Computed values

When a neutral native Bi interstitial (Bi(i)) in rhombohedral Bi3Pd2Ba [R-3m] (24-atom cell, from the pure elements) is calculated with DFT-PBEsol, the formation enthalpy is 0.41 eV.
We ran r2SCAN+D3(BJ)-ATM on a neutral Hf interstitial in MgY2HfO6 [R3] (40-atom cell, from the pure elements) (remark: doubtful: it includes the strain energy of another functional's geometry) and found that its formation enthalpy is 6.26 eV.
We ran DFT-PBEsol on a neutral H interstitial in CaMgSb2 [Pmmn] (32-atom cell, from the pure elements) (remark: doubtful: the cells may differ in a second way, such as a distortion that only some of them made, so their differences needn't come from the stated change) and found that its formation enthalpy is 0.57 eV.
When a neutral Co vacancy (site 2 of 3) in Co3Ni4Al7 [Pm] (28-atom cell, from the pure elements) is calculated with DFT (LDA) (remark: doubtful: it includes the strain energy of another functional's geometry), the formation enthalpy is 1.18 eV.
When a neutral Ca monovacancy (VCa) (15-fold site) in monoclinic Al2GaCa2 [C2/m] (30-atom cell, from the pure elements) is calculated with PBEsol+D3 (remark: doubtful: it includes the strain energy of another functional's geometry), the formation enthalpy is 2.83 eV.
We ran MACE-MPA-0 (machine-learned potential) on a neutral Te monovacancy (VTe) (next to 3 Sb) in trigonal BiSb2Te3 [P-3m1] (48-atom cell, from the pure elements) (remark: doubtful: it includes the strain energy of another functional's geometry) and found that its formation enthalpy is 1.21 eV.
When a neutral interstitial H atom (H(i)) in triclinic TaInOBr4 [P1] (28-atom cell, from the pure elements) is calculated with r2SCAN+rVV10+SOC, the formation enthalpy is 0.87 eV.
When a neutral Ni monovacancy (VNi) (next to 6 Cu, 2 Ni and 4 Sn) in orthorhombic Sn2Cu3Ni3 [Pmmm] (32-atom cell, from the pure elements) is calculated with DFT-r2SCAN, the formation enthalpy is 0.47 eV.
We ran MACE-MPA-0 (machine-learned potential) on a neutral Mn monovacancy (VMn) in tetragonal Al2Mn2LaC [P4/mmm] (24-atom cell, from the pure elements) and found that its formation enthalpy is 2.47 eV.
We ran DFT (LDA) on a neutral S antisite on the Se site (SSe) (site 2 of 9) in rhombohedral MoTa4SSe9 [R3m] (45-atom cell, from the pure elements) (remark: doubtful: it includes the strain energy of another functional's geometry) and found that its formation enthalpy is -0.76 eV.
When a neutral Ni vacancy in YNiZnSi2 [I-4m2] (25-atom cell, from the pure elements) is calculated with PET-OMat-S (machine-learned potential), the formation enthalpy is 1.83 eV.
When a neutral Ga vacancy in Sc2ZrGaN [P4/mmm] (40-atom cell, from the pure elements) is calculated with r2SCAN+SOC (remark: doubtful: it includes the strain energy of another functional's geometry), the formation enthalpy is 3.95 eV.
When a neutral S antisite on the Te site (STe) (site 2 of 3) in trigonal ordered InTe0.375Se0.5S0.125 [P3m1] (48-atom cell, from the pure elements) is calculated with MACE-MPA-0 (machine-learned potential) (remark: doubtful: it includes the strain energy of another functional's geometry), the formation enthalpy is -0.60 eV.
We ran DFT-PBEsol on a neutral Li interstitial in Se [P212121] (32-atom cell, from the pure elements) (remark: doubtful: it includes the strain energy of another functional's geometry) and found that its formation enthalpy is -1.37 eV.
When a neutral S antisite on the Sn site (SSn) in monoclinic SnCdAg2S2Se2 [C2] (32-atom cell, from the pure elements) is calculated with DFT-r2SCAN, the formation enthalpy is 3.49 eV.
When a neutral native Se interstitial (Se(i)) in orthorhombic ZnBa2Se3 [Pnma] (48-atom cell, from the pure elements) is calculated with r2SCAN+SOC (remark: doubtful: it includes the strain energy of another functional's geometry), the formation enthalpy is 1.45 eV.
We ran DFT-PBEsol on a neutral Mg monovacancy (VMg) in tetragonal ZnMgSrGe2 [I-4m2] (25-atom cell, from the pure elements) and found that its formation enthalpy is 0.78 eV.
We ran PET-MAD-S 1.6 (machine-learned potential) on a neutral N monovacancy (VN) (site 2 of 5) in monoclinic WNb5CN5 [Cm] (36-atom cell, from the pure elements) and found that its formation enthalpy is 1.94 eV.
We ran PET-OMAD-S (machine-learned potential) on a neutral Cu monovacancy (VCu) (next to 3 Ag and 9 Cu) in trigonal Cu4Ag5 [P-3m1] (36-atom cell, Cu-rich) and found that its formation enthalpy is 1.03 eV.
We ran r2SCAN+D3(BJ) on a neutral interstitial H atom (H(i)) in hexagonal Mo3TiSe8 [P-6m2] (36-atom cell, from the pure elements) and found that its formation enthalpy is 0.04 eV.
We ran r2SCAN+SOC on a neutral Ga monovacancy (VGa) (site 2 of 2) in tetragonal Al12Ga3Zn [P4/mmm] (32-atom cell, from the pure elements) (remark: doubtful) and found that its formation enthalpy is 0.42 eV.
We ran AM05 on a neutral H vacancy (site 3 of 3) in RbKCaH4 [I4mm] (35-atom cell, from the pure elements) (remark: doubtful: it includes the strain energy of another functional's geometry) and found that its formation enthalpy is 1.63 eV.
We ran DFT-PBEsol on a neutral native Ir interstitial (Ir(i)) in tetragonal Ir5Sc2P2 [P4/mmm] (36-atom cell, from the pure elements) and found that its formation enthalpy is 3.97 eV.
We ran DFT-HSE06 on a neutral interstitial C atom (C(i)) in orthorhombic Mn2CuGe2 [Pmma] (30-atom cell, from the pure elements) (remark: doubtful: it includes the strain energy of another functional's geometry) and found that its formation enthalpy is 2.41 eV.
When a neutral O monovacancy (VO) in tetragonal BiOBr [P4/nmm] (24-atom cell, from the pure elements) is calculated with rev-vdW-DF2, the formation enthalpy is 3.90 eV.
We ran PET-OMAD-S (machine-learned potential) on a neutral Zn monovacancy (VZn) (5-fold site) in tetragonal Zn3PtBa [I4mm] (25-atom cell, from the pure elements) and found that its formation enthalpy is 0.49 eV.
We ran r2SCAN+SOC on a neutral interstitial H atom (H(i)) in tetragonal AgAuPdSc [I-4m2] (32-atom cell, from the pure elements) (remark: doubtful: it includes the strain energy of another functional's geometry) and found that its formation enthalpy is 0.12 eV.
When a neutral In monovacancy (VIn) in orthorhombic InAu3Pd2 [Fddd] (36-atom cell, from the pure elements) is calculated with DFT-r2SCAN, the formation enthalpy is 2.11 eV.
When a neutral P monovacancy (VP) in tetragonal CoTa4P [I422] (24-atom cell, from the pure elements) is calculated with MACE-MPA-0 (machine-learned potential), the formation enthalpy is 4.54 eV.
When a neutral In antisite on the Mg site (InMg) in tetragonal AlInMg [I4mm] (27-atom cell, from the pure elements) is calculated with DFT-r2SCAN (remark: doubtful), the formation enthalpy is 0.25 eV.
We ran SevenNet-l3i5 (machine-learned potential) on a neutral F monovacancy (VF) in rhombohedral KTe3O6F [R-3] (44-atom cell, from the pure elements) and found that its formation enthalpy is 3.40 eV.
We ran DFT-HSE06 on a neutral C monovacancy (VC) (site 2 of 3) in monoclinic Hf6C5O [C2/m] (36-atom cell, from the pure elements) (remark: doubtful: it includes the strain energy of another functional's geometry) and found that its formation enthalpy is 2.09 eV.